{"compound": "cerium-doped Hf0.5Zr0.5O2 in the polar Pca2_1 phase, Ce on 6.25% of cation sites", "system": "(111) film at +1% biaxial strain, one quasi-random Hf15Zr15Ce2O64 cell, single domain, axis 1 the long one and 3 along the polarization as counted from fluorite", "method": "r²SCAN", "remark": "not checked against measurements", "second-order elastic constant C44 [GPa]": 85, "second-order elastic constant C55 [GPa]": 74, "second-order elastic constant C66 [GPa]": 113}
{"compound": "polar orthorhombic (Pca21) ZrO2 with Nb on 3.12% of the cation sites and N on 1.56% of the anion sites", "system": "stress-free, one quasi-random Zr31NbO63N cell, single domain, axis 1 the long one and 3 along the polarization as counted from fluorite", "method": "DFT-LDA", "remark": "not checked against measurements", "second-order elastic constant C44 [GPa]": 87, "second-order elastic constant C55 [GPa]": 93, "second-order elastic constant C66 [GPa]": 130}
{"compound": "Zr-doped polar orthorhombic (Pca2_1) HfO2 with Zr on 25% of cation sites, the dopants filling adjacent cation planes normal to the polar phase's c axis in turn", "system": "stress-free, Hf24Zr8O64 cell, single domain, axis 1 the long one and 3 along the polarization as counted from fluorite", "method": "HSE", "remark": "not checked against measurements", "second-order elastic constant C44 [GPa]": 97, "second-order elastic constant C55 [GPa]": 90, "second-order elastic constant C66 [GPa]": 133}
{"compound": "polar o-ZrO2 with 6.25% of the cations replaced by Ga and 1.56% of the O sites left vacant as compensation", "system": "(111) film at +2% biaxial strain, one quasi-random Zr30Ga2O63 cell, single domain, axis 1 the long one and 3 along the polarization as counted from fluorite", "method": "DFT-LDA", "remark": "not checked against measurements", "second-order elastic constant C44 [GPa]": 65, "second-order elastic constant C55 [GPa]": 41, "second-order elastic constant C66 [GPa]": 90}
{"compound": "polar o-ZrO2 with 6.25% of the cations replaced by Sc and 1.56% of the O sites left vacant as compensation", "system": "(111) film at -1% biaxial strain, one quasi-random Zr30Sc2O63 cell, single domain, axis 1 the long one and 3 along the polarization as counted from fluorite", "method": "DFT-LDA", "remark": "not checked against measurements", "second-order elastic constant C44 [GPa]": 81, "second-order elastic constant C55 [GPa]": 90, "second-order elastic constant C66 [GPa]": 123}
{"compound": "aluminum- and silicon-doped Pca2_1 Hf0.5Zr0.5O2 with the two dopants on 6.25% and 3.12% of the cation sites respectively and 1.56% of the O sites vacant for charge compensation", "system": "stress-free, one quasi-random Zr15Hf14Al2SiO63 cell, single domain, axis 1 the long one and 3 along the polarization as counted from fluorite", "method": "r2SCAN+rVV10", "remark": "not checked against measurements; the polar phase is strongly distorted", "second-order elastic constant C44 [GPa]": 74, "second-order elastic constant C55 [GPa]": 33, "second-order elastic constant C66 [GPa]": 85}
{"compound": "polar orthorhombic (Pca21) Hf0.5Zr0.5O2 with Ba on 3.12% of the cation sites and compensating vacancies on 1.56% of the O sites", "system": "(001) film at -2% biaxial strain, one quasi-random Zr16Hf15BaO63 cell, single domain, axis 1 the long one and 3 along the polarization as counted from fluorite", "method": "r²SCAN", "remark": "not checked against measurements", "second-order elastic constant C44 [GPa]": 92, "second-order elastic constant C55 [GPa]": 93, "second-order elastic constant C66 [GPa]": 133}
{"compound": "polar orthorhombic (Pca21) ZrO2 with uncompensated vacancies on 3.12% of the O sites", "system": "(111) film at -2% biaxial strain, Zr32O62 cell, single domain, axis 1 the long one and 3 along the polarization as counted from fluorite", "method": "r²SCAN", "remark": "not checked against measurements", "second-order elastic constant C44 [GPa]": 89, "second-order elastic constant C55 [GPa]": 95, "second-order elastic constant C66 [GPa]": 133}
{"compound": "polar orthorhombic (Pca21) ZrO2 with Ga on 6.25% of the cation sites and F on 3.12% of the anion sites", "system": "stress-free, one quasi-random Zr30Ga2O62F2 cell, single domain, axis 1 the long one and 3 along the polarization as counted from fluorite", "method": "DFT-LDA", "remark": "not checked against measurements", "second-order elastic constant C44 [GPa]": 76, "second-order elastic constant C55 [GPa]": 76, "second-order elastic constant C66 [GPa]": 115}
{"compound": "Hf0.5Zr0.5O2 (polar orthorhombic, No. 29) doped with La and Nb on 12.5% and 12.5% of the cation sites respectively", "system": "stress-free, one quasi-random Hf12Zr12La4Nb4O64 cell, single domain, axis 1 the long one and 3 along the polarization as counted from fluorite", "method": "DFT-LDA", "remark": "not checked against measurements; linear only in small strains", "second-order elastic constant C44 [GPa]": 80, "second-order elastic constant C55 [GPa]": 74, "second-order elastic constant C66 [GPa]": 113}
{"compound": "cerium-doped HfO2 in the polar Pca2_1 phase, Ce on 12.5% of cation sites", "system": "stress-free, one quasi-random Hf28Ce4O64 cell, single domain, axis 1 the long one and 3 along the polarization as counted from fluorite", "method": "HSE", "remark": "not checked against measurements", "second-order elastic constant C44 [GPa]": 92, "second-order elastic constant C55 [GPa]": 79, "second-order elastic constant C66 [GPa]": 119}
{"compound": "Ce-doped polar orthorhombic (Pca2_1) ZrO2 with Ce on 6.25% of cation sites, the dopants filling adjacent cation planes normal to the polar phase's c axis in turn", "system": "stress-free, Zr30Ce2O64 cell, single domain, axis 1 the long one and 3 along the polarization as counted from fluorite", "method": "DFT-LDA", "remark": "not checked against measurements", "second-order elastic constant C44 [GPa]": 84, "second-order elastic constant C55 [GPa]": 87, "second-order elastic constant C66 [GPa]": 123}